DFT results

We ran r2SCAN meta-GGA on Sn on Si's site near the interface of SiO2 on Si0.75Ge0.25(001) strained to Si (interface 1, depth 1.1 Å into a-SiO2, 4 oxygen neighbors) (remark: one site in one model; shallow levels aren't counted) and found that its defect charge q stable over the whole Si0.75Ge0.25 bandgap is 0.00 e.